First-principles data

Calculations on the reaction Co(CO)4* → Co(CO)3* + CO* on Si-terminated CoSi2(111) precovered with 8.1 Cl per nm² (1.12 nm² cell) with rev-vdW-DF2 (remark: the surface itself rearranges) yield a Co-C distance in the transition state (breaking bond) of 2.84 Å, a magnitude of the transition state's imaginary frequency (rigid slab) of 91 cm-1, a net Bader charge on the adsorbate in the transition state of 0.37 e and a zero-point correction to the forward barrier of -0.06 eV. With HSE, we obtain for the Sc-Sc pair (Sc_Hf–Sc_Hf) in monoclinic HfO₂ (charge -1, spin 1/2, about C1 symmetry, nucleus: O with 2 Sc at 2.14 to 2.17 Å and 1 Hf at 2.21 Å, with the most spin) (remark: this charge is never the stable one) an isotropic ¹⁷O hyperfine coupling a of -43.1 MHz, an axial ¹⁷O hyperfine coupling b (A∥ = a + 2b) of -126 MHz, a quadrupole coupling eQVzz/h of ¹⁷O of -15.2 MHz, a field-gradient asymmetry η of 0.04, a net spin on the atom (in its Voronoi cell) of 0.863 electrons and a net s spin on the atom (in its PAW sphere) of 0.012 electrons. Calculations on the band of the bend of NH bonded to two Si (mixed with the wag of NH2 bonded to Si; torsion of NH2 bonded to Si; the lower in wavenumber of 2 such; one mode per cell) at the reacting site after the step Mo(CO)6 → Mo(CO)5* + CO on β-Si3N4(0001) with 6.0 NH2 and 6.0 NH per nm² (1.5 nm² cell) with GGA-PBEsol (remark: such values missed their lab check in r2SCAN+rVV10; the product may have lower forms; less sure, as it couples to atoms that were held) yield a harmonic wavenumber of 732 cm-1. With PBEsol (partly with r2SCAN force constants) + T-matrix, we obtain for C on the Zn site in ZnO (charge state +2, C relaxed off-center) (remark: not checked against measurements; the defect's scattering is probably a little low; a charged defect's resonance can depend on the cell's size; rough, as an atom is too loosely held to be harmonic) a lowest resonant phonon-scattering frequency (sharp or broad, from the scattering phase shifts) of 1.3 THz. Calculations on HCl attack on a Ga(OH)₂(H₂O)-OGa(OH)₂(H₂O) cluster representing Ga₂O₃ with Ga–O bond rupture in aqueous medium (extra explicit H2O: 3, etchant: 1 mol/L, preassociated, pathway: metal binds incoming ligand first) with r2SCAN-D4/SMD//B3LYP-D4 (remark: this method missed its lab check; includes the metal's uptake of water; the metal may hold too few waters; forms with a further bridge, which can be much lower, were left out) yield a Gibbs energy of the reactant complex relative to the separated reactants (25 °C) of -45.4 kJ/mol, a Gibbs energy of the first transition state relative to the separated reactants (Ga-Cl forms and H transfer, 25 °C) of -41.3 kJ/mol and a Gibbs energy of the product complex relative to the separated reactants (25 °C) of -43.7 kJ/mol. Calculations on Si on C's site next to Si on C's site in 4H-SiC (space group P63mc) (4H polytype, charge +2, on the C site with 4 Si at 1.88 to 1.90 Å, atom: C with 4 Si at 1.89 to 1.92 Å, 3.3 Å from the defect) with HSE06 ΔSCF on r2SCAN geometries (remark: such values missed their lab check) yield a core-level C 1s binding-energy shift (relative to the same site in the perfect crystal) of 1.01 eV and a core-level C 1s binding-energy shift (relative to the mean over C's sites in the perfect crystal) of 0.98 eV. With ωB97X-D3(BJ), we obtain for the encounter complex in the gas-phase protolytic reaction of Hf(CH₃O)₂(OH)₂ with H₂O yielding Hf(CH₃O)(OH)₃ and CH₃OH (multiplicity = 1) a H-O distance (bond that the reaction forms) of 2.18 Å and a H-O Mayer bond order (bond that the reaction forms) of 0.03. With r²SCAN, we obtain for the Ta-O pair (Ta_Zr–Oᵢ) in monoclinic ZrO₂ (space group P2₁/c, #14) (charge -1, atom: O with 1 Ta at 2.02 Å, 2 Zr at 2.16 to 2.25 Å and 5 O at 2.31 to 2.60 Å, part of the defect) a Bader charge of O (ground state) of -1.23 e. Calculations on a Ga atom (with a share of the trapped electrons; neighbours O at 1.91, 1.94, 2.09 and 2.25 Å; nearest metal Ga at 2.65 Å; 1.48 Å from the defect) at an O vacancy (charge 0; the missing O was bonded to 3 Ga; nearest metals Ga at 1.5 Å, Ga at 1.6 Å, Ga at 2.1 Å, Ga at 3.3 Å and Ga at 3.4 Å) in amorphous InGaO_x (In/Ga = 1/5) with r²SCAN (remark: a learned potential made the glass) yield a gain of s electrons in the atom's sphere (relative to the same atom without the defect) of 0.05. Calculations on a Si atom (bonded to 2 H and 2 Cl) of intact adsorbed SiH2Cl2 on clean anatase TiO₂(101) (at a coverage of 0.86/nm²) with r2SCAN ΔSCF on r2SCAN+rVV10 geometries (remark: its lab check passed, but had no case like this; at best metastable, as a reacted form is lower) yield a core-level Si 2p3/2 binding energy (from the vacuum level of the adsorbate-free surface, calibrated to one measured line) of 108.38 eV. With GGA-PBEsol, we obtain for F diffusion along the Σ3 (112)[1-10] symmetric tilt grain boundary in fcc Al (remark: the same calculation in r2SCAN missed its lab check) an energy of the substitutional F above the most stable state of F there of 0.04 eV, an energy of the pair of substitutional F and a vacancy on Al sites above the most stable state of F there of 0.39 eV and an energy of the interstitial F above the most stable state of F there of 0.00 eV. Calculations on gaseous Pd(allyl) (name: (allyl)palladium) with G0W0@ωB97X-D3(BJ)//ωB97X-D3(BJ) (remark: not checked against measurements) yield a binding energy of occupied level 13 (counted from the highest, with levels of like energy grouped) of 18.5 eV, a binding energy of occupied level 14 (counted from the highest, with levels of like energy grouped) of 21.5 eV and a binding energy of occupied level 15 (counted from the highest, with levels of like energy grouped) of 25.0 eV. Calculations on an N vacancy with added 2 H near the interface of pseudomorphic Al0.25Ga0.75N on GaN(0001) (1.0 Å into the Al0.25Ga0.75N from interface 1, the Ga face, (0001), of GaN against Al0.25Ga0.75N) with r²SCAN (remark: one site in one model; not checked against measurements) yield a binding energy (positive if bound) relative to 2 free H atoms (charge +3 before and after) of 5.22 eV, a binding energy (positive if bound) relative to 2 free H atoms (charge +2 before and after) of 3.52 eV, a binding energy (positive if bound) relative to 2 free H atoms (charge +1 before and after) of 4.32 eV, a binding energy (positive if bound) relative to 2 free H atoms (charge 0 before and after) of 4.02 eV, a binding energy (positive if bound) relative to 2 free H atoms (charge -1 before and after) of 4.03 eV and a binding energy (positive if bound) relative to 2 free H atoms (Fermi level at the VBM of GaN) of 5.07 eV. Calculations on a lone Mg adatom at a step of Au(100) whose edge runs along a close-packed row with GGA-PBEsol (remark: the same calculation in r2SCAN+rVV10 missed its lab check on metal adatoms) yield an adsorption energy at the step's foot, from the free atom (negative if bound) of -3.034 eV. With r²SCAN, we obtain for a Ga atom (bonded to 4 O; 2.54 Å from the defect) at interstitial H (charge -1; as H on metal; nearest metals In at 1.8 Å, In at 2.3 Å, Ga at 2.5 Å, In at 3.2 Å and Ga at 3.5 Å) in amorphous In-Ga oxide (In:Ga = 2:1) (remark: not checked against measurements; a learned potential made the glass; usually not the lowest form at this charge; without the cell's charged background, about 0.2 eV higher per unit of positive charge; with the core hole its sign may differ) an initial-state Ga 1s binding-energy shift (relative to its element's mean in the defect-free film) of -0.31 eV and an initial-state Ga 1s binding-energy shift (relative to the same atom without the defect) of 0.06 eV. With optB88-vdW//rev-vdW-DF2, we obtain for CHCCHCCF₂* → CCCHCCF₂* + H*, Al/Cu-terminated θ-CuAl₂(101) (remark: not checked against measurements) a reaction energy (each species adsorbed separately) of 0.25 eV.